| Crystal | Symmetry | Case | Theory | Static dielectric constant | measured |
|---|---|---|---|---|---|
| wurtzite GaN | P63mc | - | DFT-PBEsol | 10.4 | static permittivity 9 (wurtzite) |
| MgO2Zn | #115 | +1% (001) biaxial strain | DFT-PBE | 7.8 | - |
| Al3PAs2 | I-4m2 | -2.25% uniaxial strain along [100], other dimensions held | DFT-PBE | 11.0 | - |
| Al3GaN4 | #156 | +1.5% (0001) biaxial strain | DFT-PBEsol | 9.3 | - |